DFT results

| Formula | Symmetry | Functional | Remark | Magnetic moment per atom [μ_B/atom] | experiment |
|---|---|---|---|---|---|
| Ag$_{4}$AuLi$_{4}$ | #139 | r²SCAN | - | 0.00 | - |
| Mo$_{2}$O$_{12}$Y$_{5}$ | #5 | r²SCAN+U+rVV10 | - | 0.05 | - |
| CuInPd$_{2}$ | #139 | r²SCAN | - | 0.00 | - |
| Nb$_{13}$Pt$_{3}$ | #38 | r²SCAN | - | 0.00 | - |
| Ca$_{3}$Fe$_{2}$O$_{14}$Si$_{4}$ | #15 | r²SCAN+U | - | 0.00 | - |
| Nd$_{3}$OZn | #63 | r²SCAN+rVV10 | 4f moments left out | 0.00 | - |
| O$_{9}$Rb$_{2}$Si$_{3}$Ti | #176 | r²SCAN | - | 0.00 | - |
| Bi$_{2}$S$_{4}$Sn | #166 | r²SCAN+rVV10 | - | 0.00 | - |
| D024 Pd$_{3}$Ti | #194 | r²SCAN | - | 0.00 | - |
| antiperovskite InMn$_{3}$N | - | r²SCAN+rVV10 | - | 0.69 | saturation moment per atom = 0.618 μB (perovskite, ferromagnetic, per Mn atom) |
| Ca$_{2}$O$_{4}$Sn | #91 | HSE | - | 0.00 | - |
| FeSiY | #129 | r²SCAN+rVV10 | - | 0.99 | - |
| GaLa$_{2}$Pt$_{3}$Si$_{4}$ | #115 | r²SCAN | - | 0.00 | - |
| Cd$_{24}$Hg$_{7}$PbSe$_{32}$ | #215 | r²SCAN+rVV10 | - | 0.00 | - |
| VSbO4 | I41md | r²SCAN | - | 0.33 | - |
| Ti6Pd7Al16 | Fm-3m | r²SCAN+rVV10 | - | 0.00 | - |
| MgNNa | #129 | r²SCAN | - | 0.00 | - |
| Al$_{12}$HfO$_{24}$Se$_{2}$Sr$_{7}$ | #8 | r²SCAN | - | 0.00 | - |
| Ag2SnSe2S | Cmc21 | r²SCAN | - | 0.00 | - |
| CaCuPd | #62 | r²SCAN | - | 0.00 | - |
| ErFe8Al4 | I4/mmm | r²SCAN | 4f moments left out | 1.45 | - |
| Ba$_{2}$InO$_{6}$Os | #225 | r²SCAN | - | 0.00 | - |
| CaLa$_{4}$N$_{4}$ | #87 | GGA-PBEsol | the magnetic order is undecided | 0.12 | - |
| CoFeGa | #164 | r²SCAN | - | 1.31 | - |